(0001) surface of LaF<sub>3</sub>, top La atom (originally bonded to 9 F) carrying 1 DME (DME = 1,2-dimethoxyethane), 1.33 nm^2 surface supercell by r2SCAN+rVV10 -> Bader atomic charge of La 2.39 e, Σq_Bader over the ligands 0.07 e, outward displacement of the La atom 0.06 angstrom, shortest La-surface bond distance, d<sub>min</sub> 2.41 angstrom, number of surface atoms still bonded to the La atom 9